| formula | space group | system | method | result |
|---|---|---|---|---|
| PrMgPdZn₃ | Amm2, #38 | - | PBEsol | direction-averaged CLTE (PBEsol, full QHA, T = 300 K) 18.3 ppm/K; PBEsol percentage of the other modes' thermal expansion cancelled at room temperature by phonons that stiffen on expansion 0.0 %; mean linear CTE mismatch vs 21 × 10⁻⁶/K at room temperature (PBEsol) 4.4 ppm/K |
| ordered Cs₀.₅Li₀.₅Sn | R3̄m, #166 | - | r2SCAN | magnetic moment 0.00 Bohr magnetons per atom |
| Tl₃AgTe₂ | P2₁/c, #14 | - | r²SCAN+rVV10 | mass density 8.84 g/cc; formation energy with respect to competing phases -1 meV atom⁻¹; cohesive energy Ec 2.83 eV/atom |
| Sr2Zn3 | Cmcm | wavelength: 555, thickness: 10 | PBEsol | plasma energy (minimum over polarisation directions) 3.43 eV; plasma frequency anisotropy ωp,mid/ωp,max along the principal axes 0.88; reflectance at 555 nm 69 %; localised surface plasmon Q factor (−ε1/ε2) for 555 nm light 1.44; lightness L* 87; a* (+ red, − green) -2 |
| Rh₃Te₄ | C2/m, #12 | - | r²SCAN, from the optical spectrum | free-carrier plasma energy 3.60 eV |
| YbCuGeH | P4/nmm, #129 | - | PBE | atomic volume 14.6 Å³/atom |
| rhombohedral CsGeCl₃ | R3m, #160 | - | r²SCAN+rVV10 | mode-averaged longitudinal polar-optical phonon energy 25 meV; total (electronic + ionic) dielectric constant used for polaron modeling 11.0 |
| Cs3Pb2F7 | C2/c | - | r2SCAN | atomic volume 23.6 Å³/atom |
| SbS₃F₅ | P1, #1 | - | r²SCAN+D4 | magnetic moment 0.00 Bohr magnetons per atom |
| Ba₂TaN₃ | C2/c, #15 | - | r2SCAN | magnetic moment 0.00 Bohr magnetons per atom |
| In₂AsSeI | Pmn2₁, #31 | - | r²SCAN+rVV10 | m*_DOS,e 0.14 m0; lightest principal electron mass 0.13 m0; maximum directional electron effective mass 0.18 m0; energy separation to the next conduction band at the CBM 1.21 eV; m*_DOS,h 1.94 m0; effective hole mass mh* along the direction of smallest mass 0.40 m0 |
| BeCN₂ | Cmc2₁, #36 | - | r2SCAN | mass density 2.70 g/cc; formation energy with respect to competing phases -82 meV atom⁻¹; cohesive energy Ec 5.84 eV/atom |
| ordered AuBr₀.₅Cl₀.₅ | P4₂cm, #101 | - | r²SCAN+rVV10 | magnetic moment 0.00 Bohr magnetons per atom |
| IrPt₂B₃ | P6̄m2, #187 | - | r2SCAN | atomic volume 11.4 Å³/atom |
| BiHgSbS₄ | Cm, #8 | - | r²SCAN, of the electrons alone | birefringence Δn 0.503; RI 2.984 |
| CrV4CN4 | Amm2 | - | r2SCAN | ΔEf -1.05 eV/atom |